We ran harmonic transition-state theory on rev-vdW-DF2 on Rh(cyclo[C(CHCH3)CHCHCHCH])(chd)* dissociation on Rh(111) (forming Rh(chd)* + cyclo[C(CHCH3)CHCHCHCH]*) (chd: 1,3-cyclohexadiene) (remark: this method missed its lab check on barriers; the barrier may be far too high, as the path may not begin at the reactant's lowest pose; the saddle is mainly another motion than the bond's breaking) and found that its log10 of the rate constant of the forward reaction in s⁻¹ at 200 °C is 6.5, its log10 of the rate constant of the forward reaction in s⁻¹ at 300 °C is 7.6, its log10 of the rate constant of the forward reaction in s⁻¹ at 400 °C is 8.4 and its log10 of the reverse rate constant in s⁻¹ at 300 °C, per site at unit coverages is 3.2.